Simulation summary

Formula; Theory; Remark; Upper limit of log10 k∞ (k∞ in s⁻¹) at 200 °C; Upper limit of log10 k∞ (k∞ in s⁻¹) at 300 °C
gas-phase reaction [InMe2(OAc)]2 → 2 InMe2(OAc); a collision-limit estimate on PBE0-D3(BJ); not checked against measurements; 11.0; 12.6